First-principles data

[r2SCAN meta-GGA] orthorhombic Nb5Bi(100) slab (space group Cmmm), film thickness 4.6 Å: surface formation energy = 1.72 J m-2